DFT results

Q: What does DFT-PBEsol give for La1 Pt1 Sn1 in P-6m2 (biaxially strained by -3.6% in the (11-20) plane, cell otherwise fixed)?
A: The density of electronic states g(E) within roughly 0.2 eV on either side of the Fermi level is 0.498 states/eV per atom, the mean magnitude of the group velocity on the Fermi surface is 4.391 10⁵ m/s, the energy difference ΔE with respect to the unstrained lattice is 41.42 meV/atom and the average in-plane stress (tensile positive) is -8.464 GPa.

Q: What does r2SCANh give for Ca4 Cl5 Sb1 in Immm?
A: The calculated minimum direct band gap is 2.119 eV.

Q: What does MEAM (force field) give for L10 VPt (biaxially strained by +2% in the (001) plane, cell otherwise fixed)?
A: The energy difference ΔE with respect to the unstrained lattice is 29.37 meV/atom and the average in-plane stress (tensile positive) is 17.17 GPa.

Q: What does rev-vdW-DF2+SOC give for Os1 Pt2 V1 in P4/mmm?
A: The density of electronic states g(E) within roughly 0.2 eV on either side of the Fermi level is 0.936 states/eV per atom, the maximum site-projected spin moment is 0.412 μ_B and the maximum on-site orbital magnetic moment (absolute value) is 0.018 μ_B.

Q: What does DFT (LDA) give for SnGe3Si6 in I-4m2 (-3% uniaxial strain along [110])?
A: The volume per atom is 21.1 Å³/atom.

Task: estimate the DFT-r2SCAN result for Be1 Na2 Se4 Si1 in I-4.
Answer: ΔH$_{f}$ -0.97 eV/atom

Task: estimate the r2SCAN-L result for C1 N3 Ta1 W3 in Pmm2.
Answer: density of electronic states g(E) within roughly 0.2 eV on either side of the Fermi level 0.395 states/eV per atom

Task: estimate the DFT-r2SCAN result for ordered Zn$_{0.25}$Mg$_{0.75}$Se$_{0.25}$Te$_{0.75}$ in Pmm2.
Answer: electron band mass 0.21 m_0

Task: estimate the HISS result for AgAlSSe in Pm.
Answer: calculated minimum direct band gap 1.563 eV

Task: estimate the evGW@r2SCAN result for ordered As$_{2}$Se$_{1.5}$Te$_{1.5}$ in Cm ((100) plane strained biaxially by -1%).
Answer: calculated energy gap 0.80 eV
In experiments on unstrained As2Se1.5Te1.5 (alloy, amorphous), the optical gap is 0.94 eV (optical absorption edge).

Task: estimate the HSE06+D3 result for MoCl6 in P-31m (at 1 GPa) (remark: without LO-TO splitting).
Answer: highest-frequency Γ mode without LO–TO splitting 406 cm^-1

Task: estimate the TPSS result for As1 Br1 Sr2 in R-3m ((0001) plane strained biaxially by +1.2%).
Answer: energy difference ΔE with respect to the unstrained lattice 1.865 meV/atom and average in-plane stress (tensile positive) 0.739 GPa

Q: What does optB88-vdW give for PdPt5Sn2 in I4/mmm?
A: The ΔH$_{f}$ is -0.40 eV/atom.

Q: What does DFT-r2SCAN give for chalcopyrite MgSiAs$_{2}$?
A: The elastic constant C$_{44}$ is 47.81 GPa, the ν$_{H}$ is 0.289, the speed of sound (longitudinal, polycrystalline) is 5.529 km/s, the transverse elastic wave velocity in the polycrystal is 3.012 km/s and the Debye characteristic temperature from elastic data is 349.9 K.

Q: What does HISS give for AgCo2Al3 in P4/mmm (remark: without LO-TO splitting)?
A: The highest-frequency Γ mode without LO–TO splitting is 436 cm^-1.

Task: estimate the SevenNet-0 (machine-learned potential) result for Ti3MoC4 in R-3m.
Answer: shear modulus (VRH average) 122.9 GPa, Hill-averaged Young's modulus 321.1 GPa, elastic constant C$_{11}$ 432.2 GPa, elastic constant C$_{12}$ 185.1 GPa, elastic constant C$_{13}$ 210.9 GPa and elastic constant C$_{33}$ 411.4 GPa